Relaxed structures from a DFT study of these cases:
- C on O's site with added H near the interface of amorphous HfO2 on amorphous InGa3Zn2O8
- C on O's site near the interface of amorphous HfO2 on amorphous InGa3Zn2O8

They can include metastable forms and reference structures, such as a clean host or a free molecule. Learned potentials proposed many of the starting structures, and made any amorphous part.

A periodic cell (CGa30HHf40In10O159Zn20, charge +1), relaxed in r2SCAN:
261
Lattice="11 0 0 0 11 0 0 0 25.96" pbc="T T T"
O 6.346 8.404 0.035
O 8.201 1.524 0.064
Ga 0.884 4.911 0.171
O 0.855 1.354 0.288
Ga 1.854 9.447 0.509
O 4.185 0.148 0.597
Zn 4.501 2.079 0.751
O 4.53 5.828 0.761
O 10.331 5.95 0.959
O 0.377 8.393 0.96
O 3.481 8.553 0.951
In 9.83 2.425 1.075
Zn 6.931 0.911 1.44
O 7.728 10.103 1.365
O 1.857 5.705 1.614
O 7.193 5.837 1.688
In 9.767 9.795 1.788
Zn 6.996 8.07 1.878
O 1.951 10.485 2.037
Ga 1.358 1.303 2.126
Zn 5.652 4.686 2.081
O 3.156 2.179 2.21
O 6.008 2.697 2.207
Ga 4.086 10.103 2.229
O 10.333 0.763 2.282
O 0.669 3.181 2.277
Ga 0.545 6.914 2.283
O 8.972 7.804 2.312
Zn 2.55 4.009 2.539
Ga 8.891 5.726 2.488
O 9.082 3.785 2.623
In 3.504 6.894 2.55
O 5.628 0.119 2.788
O 5.235 8.077 2.93
O 1.737 7.984 3.195
O 4.158 4.944 3.376
Zn 4.689 1.811 3.454
Zn 7.618 2.868 3.553
O 10.642 5.901 3.567
Ga 10.905 4.069 3.718
O 8.125 0.999 3.93
O 10.522 9.584 3.925
Ga 1.623 9.763 3.86
O 3.527 10.042 4.046
Ga 6.907 10.661 4.048
O 1.23 0.797 4.126
O 8.226 6.075 4.276
In 10.115 0.713 4.516
In 9.205 7.926 4.473
O 7.284 8.92 4.466
O 1.887 4.094 4.572
Ga 5.604 8.046 4.729
O 6.53 3.695 4.875
O 3.155 6.801 4.944
O 10.33 2.9 5.026
Ga 3.445 5.051 5.155
O 4.034 1.762 5.266
In 2.027 2.192 5.423
Ga 7.19 5.255 5.497
O 5.982 0.031 5.567
O 5.862 6.503 5.696
O 1.641 9.408 5.918
Ga 4.143 10.743 5.996
Zn 5.255 3.002 6.171
O 4.587 8.714 6.245
Ga 2.831 7.942 6.269
O 9.673 7.85 6.484
O 10.222 0.101 6.567
H 1.576 0.323 6.684
C 2.307 10.508 6.704
Ga 10.469 3.421 6.801
O 4.022 4.42 6.798
Zn 10.844 9.277 6.92
Ga 6.527 0.44 7.247
O 1.1 2.62 7.193
O 7.994 5.067 7.17
O 10.655 5.189 7.155
Zn 5.6 7.356 7.401
O 6.415 2.265 7.471
Ga 9.19 6.446 7.574
O 9.282 2.479 7.806
O 2.047 7.402 7.816
O 4.875 0.036 7.913
O 7.934 10.643 8.12
Ga 9.575 0.695 8.183
O 7.404 7.449 8.248
Zn 0.935 5.842 8.356
In 7.657 3.518 8.64
Ga 2.268 10.205 8.68
Ga 4.136 4.625 8.76
O 4.532 6.617 8.839
O 0.392 9.65 8.761
Zn 1.707 2.486 8.938
Ga 7.713 9.063 9.03
O 3.673 2.844 9.129
Zn 5.199 1.591 9.15
O 10.181 6.753 9.227
O 5.949 4.536 9.508
Ga 2.876 7.335 9.543
O 2.393 5.381 9.616
O 3.45 9.122 9.651
O 1.968 0.648 9.81
O 9.739 0.819 10.035
O 7.035 1.969 10.044
Ga 10.821 8.557 10.113
In 6.255 6.529 10.166
O 9.038 9.091 10.313
O 6.375 8.877 10.359
O 8.776 4.091 10.477
O 1.081 3.002 10.685
Ga 9.482 5.797 10.715
O 1.362 7.653 10.691
O 4.822 0.647 10.823
Ga 4.769 9.84 10.78
Zn 0.443 0.355 10.974
Ga 8.14 0.848 11.007
In 3.205 1.877 11.199
O 8.035 6.772 11.202
Ga 1.787 4.648 11.392
Zn 7.1 3.388 11.494
O 3.494 3.911 11.694
O 10.948 5.224 11.664
O 4.981 6.628 11.82
Ga 7.896 8.7 11.794
O 0.19 9.549 11.89
In 10.171 3.066 11.995
O 7.614 10.565 12.22
O 8.223 2.019 12.49
Ga 4.634 5.008 12.531
O 4.531 9.29 12.476
Ga 1.137 7.965 12.567
O 10.93 1.219 12.694
O 2.728 0.829 12.922
O 6.199 4.134 12.923
O 2.107 6.251 12.896
Zn 5.639 7.904 13.234
O 1.247 3.633 13.259
O 10.543 7.304 13.375
Zn 10.37 10.4 13.417
O 7.538 8.109 13.463
Zn 3.425 10.153 13.679
O 9.671 4.141 13.795
Hf 0.249 5.432 13.861
Hf 7.353 0.753 14.082
Hf 1.457 1.841 14.076
O 2.064 8.567 14.134
O 4.316 5.2 14.394
Zn 8.881 7.268 14.587
O 5.66 1.998 14.683
O 8.922 10.646 14.686
Hf 3.147 6.85 14.762
Hf 5.82 3.998 15
O 4.884 7.885 15.01
O 0.564 10.881 15.04
O 8.363 2.083 15.336
O 6.086 10.582 15.261
O 1.656 5.551 15.395
O 2.893 2.322 15.486
O 0.174 2.328 15.636
O 7.41 5.024 15.55
O 10.094 5.875 15.613
O 3.292 10.509 15.566
Hf 9.209 3.97 15.826
Hf 9.894 0.834 16.072
Hf 4.565 0.965 16.106
O 7.917 7.78 16.214
Hf 1.52 9.461 16.17
Hf 6.159 8.839 16.424
O 2.632 7.629 16.63
O 10.958 8.081 16.679
O 5.433 3.976 16.984
Hf 1.799 3.007 17.121
O 10.978 4.119 17.123
Hf 0.693 6.198 17.083
O 10.194 10.373 17.456
O 5.945 1.231 17.576
O 5.465 7.2 17.569
O 8.459 4.287 17.716
Hf 6.886 5.658 17.746
Hf 9.138 8.492 17.739
O 9.498 1.838 17.849
O 7.524 9.739 17.836
O 3.499 1.914 17.876
O 4.958 9.733 17.916
O 2.172 10.05 17.912
O 2.206 4.821 18.024
Hf 3.674 8.105 18.427
O 1.037 1.734 18.476
O 8.251 6.864 18.708
Hf 5.29 2.881 18.753
Hf 10.043 3.66 18.919
O 10.763 5.79 18.923
O 1.655 7.534 19.011
Hf 10.101 0.424 19.204
Hf 6.421 10.967 19.172
Hf 2.696 0.51 19.294
O 6.101 4.803 19.378
O 10.145 8.481 19.539
O 3.833 6.475 19.654
O 6.923 2.13 19.773
Hf 1.789 5.636 19.92
O 4.644 0.956 19.965
O 3.282 9.443 20.097
O 8.379 10.828 20.075
O 0.794 10.821 20.177
O 0.75 3.894 20.291
O 8.878 4.555 20.299
O 9.879 2.082 20.426
O 4.212 3.474 20.402
Hf 9.473 6.542 20.45
Hf 0.985 8.802 20.511
O 6.157 9.784 20.893
O 2.384 1.626 21.099
Hf 4.761 5.36 21.129
Hf 7.601 3.291 21.262
O 0.412 6.832 21.288
O 8.077 7.744 21.322
Hf 0.569 2.289 21.499
O 2.671 5.636 21.746
Hf 8.108 9.693 21.78
Hf 4.409 9.081 21.852
O 10.276 9.517 21.934
Hf 4.231 2.04 21.957
O 6.65 4.948 21.96
O 5.311 7.214 21.974
O 2.3 8.492 22.16
O 4.288 0.004 22.509
O 6.238 2.185 22.512
O 9.135 5.782 22.501
O 8.723 2.827 22.904
O 4.255 4.017 22.865
Hf 7.229 6.73 22.926
O 0.5 3.531 23.067
Hf 1.649 6.821 23.069
O 0.448 0.986 23.22
O 7.123 8.784 23.432
O 8.656 10.825 23.481
Hf 10.675 10.203 23.725
Hf 9.707 4.396 23.806
O 3.213 1.765 23.98
O 0.346 8.256 24
O 4.336 8.961 24.024
Hf 7.139 2.281 24.381
O 3.119 6.448 24.42
O 0.31 5.846 24.513
O 5.793 6.045 24.456
Hf 3.921 10.886 24.53
Hf 1.338 2.264 24.607
Hf 4.172 4.601 24.715
O 8.451 6.794 24.747
O 6.145 0.386 24.788
O 8.029 4.065 24.943
O 1.941 10.269 24.857
Hf 7.494 9.917 25.101
O 5.45 3.114 25.363
Hf 10.186 7.425 25.404
Hf 4.644 7.534 25.428
O 10.698 3.541 25.512
O 2.378 3.907 25.47
O 9.56 9.48 25.458
Zn 7.226 5.595 25.775

A periodic cell (CGa30HHf40In10O159Zn20, charge +1), relaxed in r2SCAN:
261
Lattice="11 0 0 0 11 0 0 0 25.96" pbc="T T T"
O 6.356 8.381 0.014
O 8.193 1.492 0.064
Ga 0.89 4.891 0.158
O 0.837 1.33 0.283
Ga 1.84 9.418 0.512
O 4.205 0.178 0.564
Zn 4.475 2.104 0.696
O 4.525 5.817 0.758
O 0.359 8.378 0.942
O 10.336 5.93 0.951
O 3.51 8.581 0.953
In 9.823 2.406 1.07
Zn 6.91 0.881 1.445
O 7.707 10.08 1.357
O 1.86 5.662 1.608
O 7.208 5.793 1.672
Zn 7.006 8.023 1.847
In 9.741 9.776 1.781
O 1.954 10.471 2.035
Ga 1.337 1.278 2.131
Zn 5.657 4.675 2.055
O 3.147 2.153 2.159
O 6.035 2.681 2.183
Ga 4.034 10.165 2.16
O 10.328 0.747 2.286
O 0.66 3.149 2.282
Ga 0.544 6.876 2.262
O 8.962 7.768 2.315
Zn 2.535 3.97 2.537
Ga 8.894 5.7 2.492
O 9.083 3.758 2.634
In 3.512 6.847 2.561
O 5.601 0.098 2.814
O 5.296 7.929 2.912
O 1.755 7.966 3.096
Zn 4.688 1.89 3.398
O 4.174 4.832 3.368
Zn 7.634 2.804 3.536
O 10.642 5.876 3.565
Ga 10.923 4.044 3.736
O 8.112 0.932 3.939
O 10.489 9.56 3.873
Ga 1.551 9.681 3.881
O 3.502 10.027 3.981
Ga 6.878 10.611 4.078
O 1.229 0.761 4.154
O 8.215 6.051 4.283
In 10.107 0.675 4.522
In 9.235 7.898 4.49
O 7.307 8.885 4.503
O 1.872 4.033 4.58
Ga 5.719 7.856 4.676
O 6.591 3.548 4.944
O 3.084 6.703 4.859
O 10.345 2.87 5.043
Ga 3.445 4.989 5.143
O 3.957 1.747 5.18
In 1.938 2.157 5.496
Ga 7.239 5.141 5.497
O 5.927 0.034 5.593
Ga 4.047 10.74 5.601
O 5.84 6.301 5.665
O 1.648 9.28 5.734
Ga 2.812 7.93 6.139
O 4.658 8.544 6.067
Zn 5.201 2.953 6.165
O 9.736 7.884 6.497
O 10.237 0.067 6.563
Ga 10.434 3.407 6.823
O 3.966 4.357 6.806
Zn 0.063 9.295 6.841
O 10.686 5.174 7.134
O 8.047 5.043 7.171
Ga 6.445 0.415 7.267
O 1.027 2.537 7.27
Zn 5.594 7.273 7.325
Ga 9.225 6.46 7.542
H 3.755 9.506 7.508
C 3.701 10.593 7.543
O 6.265 2.216 7.558
O 9.184 2.45 7.738
O 2.115 7.413 7.775
Ga 9.549 0.683 8.139
O 7.883 10.659 8.1
O 7.394 7.441 8.193
Zn 0.977 5.887 8.291
O 4.942 10.918 8.257
In 7.629 3.526 8.637
O 0.543 9.705 8.734
Ga 4.106 4.648 8.763
O 4.542 6.666 8.833
Ga 2.307 10.38 8.898
Zn 1.675 2.539 9.013
Ga 7.715 9.049 8.976
O 3.641 2.869 9.176
O 10.209 6.767 9.185
Zn 5.225 1.723 9.306
O 5.926 4.561 9.474
Ga 2.884 7.4 9.525
O 2.411 5.43 9.605
O 3.391 9.159 9.926
O 1.906 0.768 10.02
O 9.733 0.826 9.99
Ga 10.855 8.59 10.049
O 7.058 2.022 10.079
In 6.244 6.561 10.151
O 9.072 9.104 10.226
O 6.409 8.906 10.347
O 8.787 4.12 10.457
O 1.011 3.144 10.704
Ga 9.498 5.825 10.674
O 1.328 7.638 10.677
O 4.824 0.717 10.921
Ga 4.838 9.894 10.856
Zn 0.355 0.364 11.046
Ga 8.171 0.885 11.01
O 8.047 6.802 11.144
In 3.199 1.938 11.308
Ga 1.776 4.763 11.386
Zn 7.171 3.446 11.541
O 3.465 3.972 11.716
O 10.923 5.312 11.706
Ga 7.937 8.719 11.746
O 5.006 6.673 11.839
O 0.153 9.549 11.889
In 10.199 3.116 12.024
O 7.687 10.577 12.203
O 8.241 2.043 12.501
Ga 4.64 5.049 12.534
Ga 1.134 7.984 12.552
O 4.752 9.426 12.589
O 10.894 1.235 12.743
O 6.193 4.159 12.929
O 2.106 6.26 12.877
O 2.723 0.836 12.99
O 1.211 3.639 13.301
Zn 5.715 7.911 13.269
O 7.614 8.118 13.423
Zn 10.347 10.374 13.445
O 10.59 7.362 13.46
Zn 3.466 10.161 13.695
O 9.648 4.176 13.812
Hf 0.239 5.458 13.883
Hf 7.346 0.755 14.082
Hf 1.428 1.846 14.111
O 2.116 8.591 14.091
O 4.31 5.213 14.397
Zn 8.914 7.318 14.606
O 5.651 2.007 14.675
O 8.898 10.642 14.707
Hf 3.158 6.871 14.756
Hf 5.806 4.004 15.006
O 4.907 7.88 15.022
O 0.542 10.87 15.056
O 8.35 2.086 15.339
O 6.089 10.597 15.285
O 1.657 5.59 15.397
O 2.88 2.338 15.507
O 7.393 5.028 15.572
O 10.086 5.885 15.64
O 3.295 10.517 15.591
O 0.161 2.316 15.675
Hf 9.197 3.978 15.836
Hf 9.869 0.831 16.088
Hf 4.56 0.982 16.111
O 7.913 7.804 16.211
Hf 1.532 9.468 16.173
Hf 6.153 8.853 16.443
O 2.647 7.651 16.623
O 10.962 8.094 16.688
O 5.411 3.965 16.985
Hf 1.79 3.007 17.143
O 10.976 4.126 17.127
Hf 0.692 6.208 17.093
O 10.162 10.377 17.476
O 5.934 1.229 17.584
O 5.464 7.201 17.581
O 8.451 4.284 17.725
Hf 9.134 8.495 17.745
Hf 6.881 5.658 17.751
O 9.484 1.841 17.863
O 3.487 1.907 17.89
O 4.947 9.73 17.938
O 7.513 9.735 17.859
O 2.138 10.062 17.922
O 2.204 4.824 18.029
Hf 3.674 8.097 18.433
O 1.021 1.741 18.507
O 8.249 6.861 18.704
Hf 5.281 2.878 18.757
Hf 10.039 3.661 18.922
O 10.76 5.788 18.929
O 1.652 7.526 19.003
Hf 10.091 0.429 19.218
Hf 6.414 10.967 19.183
Hf 2.687 0.508 19.306
O 6.088 4.801 19.377
O 10.142 8.476 19.544
O 3.829 6.474 19.663
O 6.916 2.126 19.773
Hf 1.786 5.631 19.926
O 4.638 0.953 19.976
O 3.268 9.437 20.096
O 8.371 10.832 20.088
O 0.782 10.822 20.195
O 0.744 3.894 20.301
O 8.868 4.555 20.296
O 9.86 2.089 20.439
O 4.197 3.469 20.399
Hf 9.473 6.537 20.45
Hf 0.983 8.799 20.507
O 6.151 9.773 20.895
O 2.38 1.622 21.106
Hf 4.763 5.349 21.127
Hf 7.611 3.274 21.262
O 0.414 6.829 21.287
O 8.069 7.732 21.316
Hf 0.564 2.281 21.499
O 2.67 5.63 21.751
Hf 4.405 9.064 21.846
Hf 8.105 9.681 21.78
O 10.267 9.504 21.936
Hf 4.231 2.031 21.953
O 6.652 4.933 21.959
O 5.313 7.201 21.972
O 2.296 8.488 22.16
O 6.239 2.174 22.506
O 9.139 5.769 22.496
O 4.278 10.989 22.498
O 8.727 2.812 22.907
O 4.255 4.007 22.856
Hf 7.229 6.716 22.921
O 0.497 3.515 23.07
Hf 1.647 6.816 23.068
O 0.447 0.969 23.217
O 7.133 8.769 23.43
O 8.651 10.822 23.478
Hf 10.666 10.191 23.724
Hf 9.707 4.386 23.807
O 3.211 1.75 23.977
O 0.338 8.245 23.995
O 4.342 8.943 24.014
Hf 7.147 2.258 24.372
O 3.114 6.444 24.425
O 0.312 5.832 24.507
O 5.789 6.035 24.451
Hf 3.913 10.866 24.51
Hf 1.333 2.243 24.607
Hf 4.169 4.599 24.7
O 8.451 6.761 24.739
O 6.138 0.374 24.765
O 8.04 4.036 24.949
O 1.943 10.246 24.861
Hf 7.488 9.911 25.094
O 5.459 3.12 25.344
Hf 10.18 7.407 25.395
Hf 4.645 7.527 25.433
O 10.7 3.525 25.511
O 2.382 3.887 25.456
O 9.547 9.463 25.451
Zn 7.224 5.565 25.759

A periodic cell (CGa30HHf40In10O159Zn20, charge -1), relaxed in r2SCAN:
261
Lattice="11 0 0 0 11 0 0 0 25.96" pbc="T T T"
O 6.296 8.427 0.026
Ga 0.822 4.854 0.216
O 0.638 1.334 0.353
O 4.405 5.864 0.646
Ga 1.834 9.389 0.56
O 4.166 0.004 0.66
Zn 4.709 1.911 0.763
O 0.443 8.178 0.889
O 10.292 5.869 0.972
O 3.465 8.53 0.973
In 9.733 2.447 1.088
O 7.738 10.005 1.319
Zn 7.322 0.912 1.716
O 1.832 5.552 1.672
O 7.122 5.819 1.779
Zn 7.071 8.023 1.805
In 9.826 9.808 1.779
O 1.216 10.42 1.971
Ga 1.418 1.328 2.126
O 3.155 2.08 2.054
O 6.091 2.463 2.153
Ga 4.413 9.86 2.185
O 0.554 3.109 2.27
Ga 0.567 6.831 2.288
O 9.001 7.767 2.32
O 9.467 0.841 2.429
O 8.878 3.78 2.54
Zn 2.6 3.871 2.509
Ga 8.892 5.693 2.529
In 3.553 6.698 2.53
Zn 6.074 4.364 2.628
O 5.769 0.018 2.875
O 5.233 8.094 2.897
O 1.816 7.905 3.125
O 4.261 4.772 3.249
Zn 4.682 1.695 3.386
O 10.636 5.851 3.581
O 3.386 10.248 3.748
Ga 0.108 4.064 3.822
Ga 1.489 9.677 3.759
O 10.434 9.591 3.883
O 1.15 0.886 4.037
Zn 8.165 2.871 4.102
O 8.182 6.127 4.313
Ga 6.884 10.727 4.301
O 1.825 3.845 4.534
In 9.21 7.941 4.524
In 10.106 0.682 4.57
O 7.291 8.97 4.577
Ga 5.712 7.955 4.684
O 8.053 1.024 4.766
O 6.619 3.801 4.801
O 3.124 6.375 4.831
O 4 2.523 4.938
O 10.054 3.063 5
Ga 3.515 4.581 5.066
O 5.674 0.093 5.628
Ga 7.197 5.331 5.625
O 1.639 9.181 5.581
Ga 3.877 10.38 5.614
In 2.04 1.861 5.724
O 5.974 6.645 5.89
Ga 2.628 7.676 5.943
O 4.353 8.593 5.872
Zn 5.441 2.887 6.149
O 10.683 0.32 6.534
O 9.718 7.985 6.52
Ga 10.371 3.522 6.795
O 4.261 4.413 6.795
Zn 0.147 9.375 6.818
C 3.15 0.477 7.009
O 10.568 5.32 7.065
Ga 6.586 0.172 7.239
H 3.979 1.171 7.204
O 1.12 3.073 7.178
O 8.049 4.978 7.216
Zn 5.532 7.79 7.462
O 6.331 1.995 7.589
Ga 9.158 6.559 7.598
O 1.991 7.39 7.648
O 9.374 2.422 7.859
O 8.223 10.708 8.001
O 5.94 9.649 8.061
Ga 9.879 0.56 8.223
Zn 0.935 5.818 8.217
O 7.527 7.375 8.343
Ga 4.197 4.738 8.642
In 7.75 3.428 8.684
O 0.091 9.92 8.697
O 4.549 6.705 8.81
Ga 2.938 10.779 8.79
Zn 1.6 2.624 8.898
Ga 7.613 9.153 8.913
O 3.645 2.977 9.159
O 10.224 6.794 9.234
Zn 5.316 1.993 9.289
O 5.991 4.52 9.423
Ga 2.813 7.434 9.351
O 2.378 5.491 9.534
O 3.456 9.165 9.568
O 1.821 0.819 9.839
Ga 10.748 8.63 9.952
O 4.436 0.471 10.107
O 9.78 0.988 10.133
In 6.343 6.524 10.086
O 7.01 2.045 10.239
O 8.97 9.167 10.28
O 8.855 4.095 10.504
O 6.434 8.782 10.472
O 1.339 7.8 10.579
O 1.136 3.172 10.705
Ga 9.534 5.832 10.705
Ga 4.858 9.746 10.68
Zn 0.404 0.268 10.976
Ga 8.203 0.879 11.063
In 3.112 2.018 11.124
Ga 1.853 4.865 11.304
O 8.078 6.728 11.265
Zn 7.333 3.506 11.678
O 3.501 4.02 11.694
O 10.991 5.289 11.684
O 5.101 6.66 11.812
Ga 7.917 8.708 11.751
O 0.118 9.56 11.896
In 10.321 3.048 11.985
O 7.546 10.634 12.244
O 4.637 9.451 12.435
Ga 4.709 5.055 12.505
Ga 1.125 8.012 12.475
O 8.361 2.029 12.564
O 0.099 1.224 12.747
O 2.114 6.306 12.803
O 2.973 0.982 12.899
O 6.194 4.103 12.997
Zn 5.683 7.981 13.192
O 1.274 3.64 13.364
O 10.598 7.354 13.406
O 7.581 8.201 13.451
Zn 10.407 10.416 13.451
Zn 3.457 10.204 13.637
O 9.696 4.149 13.784
Hf 0.256 5.455 13.841
O 2.123 8.616 14.035
Hf 7.412 0.764 14.105
Hf 1.612 1.869 14.095
O 4.279 5.251 14.356
Zn 8.951 7.421 14.557
O 5.746 2.006 14.734
Hf 3.157 6.918 14.704
O 8.952 10.662 14.722
O 4.903 7.933 14.965
O 0.55 10.787 15.043
Hf 5.68 3.997 15.054
O 6.114 10.591 15.293
O 8.482 2.111 15.358
O 1.651 5.655 15.354
O 3.08 2.456 15.493
O 3.274 10.592 15.518
O 7.29 5.032 15.578
O 10.056 5.927 15.589
O 0.451 2.16 15.762
Hf 9.095 4.076 15.78
Hf 9.962 0.847 16.104
Hf 4.604 0.971 16.124
O 7.946 7.857 16.176
Hf 1.556 9.453 16.162
Hf 6.162 8.838 16.427
O 2.69 7.675 16.599
O 10.973 8.099 16.692
O 10.938 4.104 17.034
Hf 1.834 2.995 17.134
O 5.383 3.961 17.053
Hf 0.65 6.187 17.054
O 10.122 10.381 17.498
O 5.947 1.212 17.62
O 5.461 7.176 17.555
O 8.428 4.277 17.71
Hf 9.123 8.497 17.748
Hf 6.833 5.616 17.81
O 9.52 1.83 17.883
O 3.49 1.876 17.888
O 4.929 9.711 17.913
O 7.48 9.697 17.903
O 2.142 10.111 17.889
O 2.159 4.84 17.997
Hf 3.67 8.085 18.435
O 1.047 1.802 18.557
O 8.214 6.852 18.694
Hf 5.262 2.842 18.814
Hf 10.046 3.653 18.888
O 10.729 5.78 18.886
O 1.645 7.539 18.99
Hf 6.396 10.946 19.222
Hf 10.058 0.422 19.257
Hf 2.659 0.52 19.323
O 6.092 4.757 19.444
O 10.116 8.456 19.548
O 3.821 6.452 19.665
O 6.908 2.101 19.797
Hf 1.76 5.643 19.907
O 4.613 0.946 19.986
O 3.246 9.43 20.09
O 8.346 10.815 20.116
O 0.767 10.798 20.172
O 0.711 3.922 20.307
O 8.856 4.538 20.27
O 4.175 3.461 20.442
Hf 9.436 6.523 20.447
O 9.853 2.089 20.454
Hf 0.955 8.786 20.514
O 6.122 9.777 20.95
O 2.341 1.636 21.132
Hf 4.709 5.348 21.204
Hf 7.571 3.303 21.269
O 0.383 6.808 21.255
O 8.036 7.718 21.322
Hf 0.535 2.327 21.533
O 2.625 5.613 21.734
Hf 8.09 9.658 21.822
Hf 4.348 9.075 21.87
O 10.251 9.503 21.937
Hf 4.177 2.052 22.024
O 6.614 4.937 21.999
O 5.275 7.213 22.007
O 2.248 8.465 22.153
O 4.191 -0.001 22.517
O 6.196 2.166 22.491
O 9.114 5.765 22.48
O 8.664 2.864 22.925
O 4.205 4.021 22.916
Hf 7.218 6.71 22.97
O 0.438 3.523 23.116
Hf 1.593 6.782 23.075
O 0.409 0.967 23.229
O 7.195 8.737 23.508
O 8.648 10.807 23.493
Hf 10.657 10.172 23.749
Hf 9.614 4.425 23.882
O 3.136 1.739 24.029
O 0.281 8.207 23.968
O 4.265 8.96 24.002
Hf 7.093 2.237 24.382
O 3.091 6.438 24.353
O 0.287 5.814 24.534
O 5.786 6.024 24.468
Hf 3.871 10.87 24.552
O 6.028 0.356 24.723
Hf 1.239 2.222 24.659
Hf 4.111 4.582 24.815
O 8.453 6.572 24.776
O 1.873 10.261 24.914
O 7.989 3.966 25.059
Hf 7.479 10.005 25.164
O 5.418 3.078 25.339
Hf 10.159 7.372 25.417
Hf 4.621 7.516 25.4
O 10.635 3.513 25.512
O 2.303 3.869 25.477
O 9.579 9.439 25.482
O 8.195 1.323 25.872
Zn 7.108 5.476 25.872
